{"formula": "MgY2", "sg": "P4/mmm", "xc": "MS-B86bl", "mean atomic volume [A^3/atom]": 30.1}
{"formula": "LaYGa2Ge2", "sg": "P-3m1", "xc": "PBEsol", "remark": "doubtful: the cell's symmetry or starting geometry may have kept it from a lower structure", "mean atomic volume [A^3/atom]": 21.2}